DFT results

rSCAN run on PbSr₂BaO₅ (P4̄2m, No. 111) finished: theoretical bandgap energy = 0.81 eV